Simulation summary

| Compound | Symmetry | Theory | Result | experiment |
|---|---|---|---|---|
| orthorhombic LaY2Pt | Pnma, no. 62 | r²SCAN | formation energy -0.72 eV atom⁻¹ | - |
| cubic Y3SnC(110) | Pm-3m, no. 221 | r2SCAN+rVV10 | work function 2.72 eV | - |
| rhombohedral MgPtF6 | R-3, no. 148 | r²SCAN | self-trapping energy of the hole polaron 0.76 eV; single-particle level of the hole polaron measured from the VBM 1.78 eV | - |
| rhombohedral MgTaN2 | R-3m, no. 166 | r²SCAN | formation energy -1.27 eV atom⁻¹ | - |
| tetragonal GaAl3Sb4 | I-42m, no. 121 | r2SCAN+D4 | formation energy -0.23 eV atom⁻¹ | - |
| hexagonal Ba2Pt2H | P-6m2, no. 187 | r²SCAN | formation energy -0.79 eV atom⁻¹ | - |
| Heusler Ni2NbSn | - | r²SCAN | density ρ 9.40 g cm⁻³; decomposition energy (negative if stable) 87 meV per atom; cohesion energy 4.95 eV atom⁻¹; DOS at E_F 0.51 per eV per atom | density = 9.34 g/cm³ (AlCu2Mn type, powder, X-ray density) |
| hexagonal CuTiN2 | P63/mmc, no. 194 | r²SCAN | atomic volume 11.5 Å³ per atom | - |
| Cs2ZrB6O12 | R-3 | r2SCAN+rVV10 | formation energy -2.78 eV atom⁻¹ | - |
| hexagonal HfTi2(21-30) | P6/mmm, no. 191 | r²SCAN | γ_surf 2.22 J/m2 | - |
| CuInSe2 doped to 10^15.7 cm⁻³ with zinc and prepared at a growth temperature of 450 °C, a copper share of 1 and an anion share of 1 | - | r2SCAN | supersaturation in energy terms -0.841 eV | - |
| tetragonal Na3WO4Br | P4/nmm, no. 129 | r²SCAN | density ρ 4.26 g cm⁻³; decomposition energy (negative if stable) 24 meV per atom; cohesion energy 4.85 eV atom⁻¹ | - |